wurtzite GaN in P63mc, Ag on Ga's site, charge -1, spin 1/2, about C3v symmetry, nucleus: Ga with 4 N at 1.95 to 1.96 Å, 7.3 Å from the atom with the most spin by PBEsol on HSE06 geometries (remark: the isotropic part lacks core polarization) => gallium-69 contact hyperfine constant 14.7 MHz, axial hyperfine coupling constant b of ⁶⁹Ga (with A∥ = a + 2b) 0.95 MHz